DFT results

When Pd5InAs [P4/mmm] (+3% equibiaxial strain in (001)) is calculated with PBE, the D(E) averaged from about 0.2 eV below to about 0.2 eV above E_F is 0.213 states/eV per atom. When MnFeCo2Ni4 [Pmm2] (+1% uniaxial strain along [001]) is calculated with rSCAN, the D(E) averaged from about 0.2 eV below to about 0.2 eV above E_F is 0.662 states/eV per atom, the spin polarization near the Fermi level is -53.74 % and the maximum spin magnetic moment on a single atom is 3.383 μ_B.